First-principles data

Calculations on the initial uptake of tricarbonyl(trimethylenemethane)ruthenium after the inhibitor butylphosphonic acid (100 Pa; a layer with a one-molecule gap in each cell wherever it stays) on OH-terminated amorphous WO3 (4.1 groups/nm², a model for natively oxidized W) compared to OH-terminated amorphous SiO2 (4.1 groups/nm²) (partial pressure of the precursor: 10 Pa) with transition-state theory on rev-vdW-DF2//r2SCAN+rVV10 (no better than guessing on published processes) (remark: this method missed its lab check on sticking probabilities; first steps on ideal surfaces, not a film's selectivity; one patch of a glass that a learned potential made; the reference surface relaxed to a lower form; the slab has a lower form; this approach missed its lab check on selectivity; uptake on SiO2 may be too high; uptake on oxidised W is rough) yield a log₁₀ of the uptake selectivity ratio, oxidized W over SiO2, at 150 °C of 12.6.